Calculated properties

compound	space group	system	functional	remark	result	measured
phenacite-type Ge3N4(0001) slab	-	4.6 Å thick film	PBE+D3	-	theoretical energy gap 0.42 eV	-
orthorhombic MnP(001) slab	-	5.8 Å thick film	GGA-PBE	-	net magnetic moment μ 1.04 Bohr magnetons per atom	-
cubic PtK2Br6(111) slab	-	6.1 Å thick film	GGA-PBE	-	theoretical energy gap 1.58 eV	-
Sn2NBr	Pmn2_1, #31	2D sheet, 1L	PBE0@PBE	-	theoretical energy gap 1.45 eV	-
Sr6AlGaN6	P-6	-	PBE+D3(BJ)	-	hole effective mass (harmonic mean over directions) 1.453 m_e	-
TaYO4(100) slab	I-4m2, #119	4.0 Å thick film	GGA-PBE	-	mean nearest-neighbour distance 1.968 Å; z_max − z_min of the slab's atomic positions 3.104 Å; separation of the closest pair of atoms 1.835 Å	-
Zr2PbBaO6	Amm2, #38	Vac_O^{0} defect (6-fold site), 30-atom simulation cell	GGA-PBEsol	doubtful	theoretical ε(lowest unoccupied) − ε(highest occupied) 0.168 eV	-
In3GaP3As	Cm	-	GGA-PBE	-	unit-cell parameter a 13.83 Å; b lattice parameter 4.170 Å; unit-cell edge length c 7.237 Å; D_calc 4.702 g/cm3; mean nearest-neighbour distance 2.504 Å; angle β between the conventional lattice vectors a and c 99.91 degrees	-
BiGaRu2(001) slab	P2_1, #4	5.1 Å thick film	r²SCAN	doubtful: the gap is so narrow that the bands may be crossed or inverted	theoretical min. direct gap 0.242 eV	-
NbTiSi4	F222, #22	-	PW91	-	DOS within ~0.4 eV of E_F 0.286 states/eV per atom	-
ordered Hf0.5Zr0.5SSe	C2/m, #12	2D sheet, 1L	optB86b-vdW	-	electron affinity 5.42 eV	-
ordered Al0.4In0.4Ga0.2P	Pm, #6	-	GGA-PBE	-	formation energy per atom -0.42 eV/atom	-
NiTi	P21/m	(010) surface, 6.0 Å film	GGA-PBEsol	-	surface energy γ 2.43 J/m2	-
CuSe	P4/nmm	-	DFT-LDA	-	DOS within ~0.2 eV of E_F 0.670 states/eV per atom	-
NbSb2	C2/m, #12	-	WC	doubtful: it includes the strain energy of another functional's geometry	formation energy per atom -0.27 eV/atom	-
theta-Al2O3	C2/m	(001) surface, 22.0 Å film	GGA-PBE	-	theoretical energy gap 2.86 eV	bulk Al2O3 (θ, C2/m): band gap 7.4 eV